{"formula": "thiogallate-type cadmium aluminum sulfide", "case": "substitutional germanium on the aluminum site (site 2 of 2), site fraction 1/10", "xc": "WC", "net spin moment of the cell [μB]": 0.930, "largest spin moment on one atom [μB]": 0.134}
{"formula": "MgC2", "sg": "P42/mnm", "case": "Se substituting for C, 1 in 32", "xc": "TASK", "net spin moment of the cell [μB]": 1.999, "largest spin moment on one atom [μB]": 0.686}
{"formula": "GaAl5P6", "sg": "R3, rhombohedral", "case": "substitutional nickel on the aluminum site (site 2 of 3), site fraction 1/20", "xc": "DD-RSH-CAM", "net spin moment of the cell [μB]": 3, "largest spin moment on one atom [μB]": 1.763}
{"formula": "Rb2CuF5", "sg": "P4/mmm, tetragonal", "case": "substitutional chlorine on the fluorine site (5-fold site), site fraction 1/20", "xc": "r²SCAN+D4", "net spin moment of the cell [μB]": 4, "largest spin moment on one atom [μB]": 1.188}
{"formula": "MgAl2GeO6", "sg": "C2/c, monoclinic", "case": "substitutional gold on the magnesium site, site fraction 1/4", "xc": "rev-vdW-DF2", "net spin moment of the cell [μB]": 1, "largest spin moment on one atom [μB]": 0.488}
{"formula": "Sc2BiSbTe6", "case": "P substituting for Te (site 1 of 6) in a sheet, 1 in 12", "xc": "PBEsol", "remark": "doubtful", "net spin moment of the cell [μB]": 0.994}
{"formula": "germanium(II) selenide", "case": "substitutional aluminum on the germanium site in a sheet, 3.7% Al substitution", "xc": "PBEsol", "net spin moment of the cell [μB]": 1, "largest spin moment on one atom [μB]": 0.225}
{"formula": "Cs3CoCl5", "sg": "I4/mcm, tetragonal", "case": "substitutional bromine on the chlorine site (next to 1 Co), site fraction 1/20", "xc": "N12", "net spin moment of the cell [μB]": 12, "largest spin moment on one atom [μB]": 2.377}